## ordered Sr0.25Ca0.75Te in Cmmm
r²SCAN+rVV10 results
phonon free energy Fph(50 K): 21 meV/atom
phonon free energy Fph(100 K): 15 meV/atom
phonon free energy Fph(200 K): -11 meV/atom
phonon free energy Fph(298 K): -48 meV/atom
phonon free energy Fph(600 K): -208 meV/atom
phonon free energy Fph(1000 K): -479 meV/atom